We ran DFT-r2SCAN on TiCoGe (P6_3/mmc, hexagonal) (remark: doubtful: a missing or small moment may come from starting with too little spin, or none) and found that its minimum optical phonon frequency ω_min at the Γ point (imaginary modes negative) is 54.22 cm^-1.

We ran PET-OMat-S (machine-learned potential) on Cu2HgZrSe2Te2 (Fmm2, orthorhombic) (under biaxial strain of +2% in the (100) plane, other dimensions fixed) and found that its minimum optical phonon frequency ω_min at the Γ point (imaginary modes negative) is 28.20 cm^-1.

When hexagonal iron germanide is calculated with DFT-PBEsol, the minimum optical phonon frequency ω_min at the Γ point (imaginary modes negative) is 126.9 cm^-1.

We ran DFT (LDA) on LiTaIrAl (F-43m) and found that its minimum optical phonon frequency ω_min at the Γ point (imaginary modes negative) is 176.2 cm^-1 and its birefringence n∥ − n⊥ relative to the optic axis is 0.000.

We ran DFT-PBEsol on LuAl2Ga2N5 (R3m, rhombohedral) and found that its minimum optical phonon frequency ω_min at the Γ point (imaginary modes negative) is 43.65 cm^-1, its average high-frequency dielectric constant is 5.959, its long-wavelength index of refraction (isotropic average) is 2.441 and its birefringence n∥ − n⊥ relative to the optic axis is -0.123.

When Zn4O3S (I-42m, tetragonal) is calculated with DFT-PBEsol, the minimum optical phonon frequency ω_min at the Γ point (imaginary modes negative) is 107.9 cm^-1.

When In3P2As (Pmm2, orthorhombic) is calculated with PET-OMAD-S (machine-learned potential), the minimum optical phonon frequency ω_min at the Γ point (imaginary modes negative) is 43.22 cm^-1, the average lattice thermal conductivity at 300 K is 26.54 W/m-K and the mean phonon thermal conductivity κph at 300 K, excluding phonon-isotope scattering is 26.62 W/m-K.

We ran DFT-r2SCAN on ZnN6 (C2, monoclinic) ((001) biaxial strain, ε = -1.6%) and found that its minimum optical phonon frequency ω_min at the Γ point (imaginary modes negative) is 45.73 cm^-1, its average high-frequency dielectric constant is 2.976 and its long-wavelength index of refraction (isotropic average) is 1.725.

We ran r2SCAN+rVV10 on SnO (tin monoxide) (Pmn2_1, orthorhombic) (+2.4% [100]/[001] shear strain) and found that its minimum optical phonon frequency ω_min at the Γ point (imaginary modes negative) is 103.0 cm^-1.

When SiC (P3m1) (-3% uniaxial strain along [11-20]) is calculated with DFT-r2SCAN, the minimum optical phonon frequency ω_min at the Γ point (imaginary modes negative) is 169.0 cm^-1.

We ran PET-OMat-S (machine-learned potential) on Ag5SnSb (P4/mmm, tetragonal) (remark: doubtful: it relaxed to a cell whose proportions differ from the given one's by over 8%) and found that its minimum optical phonon frequency ω_min at the Γ point (imaginary modes negative) is 52.63 cm^-1.

When ZrTaB4 (Immm, orthorhombic) is calculated with DFT-PBEsol, the minimum optical phonon frequency ω_min at the Γ point (imaginary modes negative) is 183.9 cm^-1, the electron-phonon coupling constant λ is 0.350 and the electron mean free path at 300 K is 15.58 nm.

When NbZn2Ga (P4/mmm) (-0.75% uniaxial strain along [100]) is calculated with DFT-PBEsol, the minimum optical phonon frequency ω_min at the Γ point (imaginary modes negative) is 149.2 cm^-1.

When Fe6Co4NiPd (C2/m, monoclinic) is calculated with EAM (force field) (remark: doubtful: it relaxed to a cell whose proportions differ from the given one's by over 8%), the minimum optical phonon frequency ω_min at the Γ point (imaginary modes negative) is 70.90 cm^-1.

When LaCuNiP2 (I-4m2, tetragonal) is calculated with MACE-MPA-0 (machine-learned potential), the minimum optical phonon frequency ω_min at the Γ point (imaginary modes negative) is 61.07 cm^-1.

We ran DFT-PBEsol on chalcopyrite zinc silicon nitride (under biaxial strain of +2.4% in the (001) plane, other dimensions fixed) and found that its minimum optical phonon frequency ω_min at the Γ point (imaginary modes negative) is 172.2 cm^-1, its average high-frequency dielectric constant is 5.344, its long-wavelength index of refraction (isotropic average) is 2.312 and its birefringence n∥ − n⊥ relative to the optic axis is -0.039. In experiments on ZnSiN2 (Pna21), the refractive index is 2.18 (film, at 676.4 nm, in the basal plane, TM guided mode, assumed to be n_y).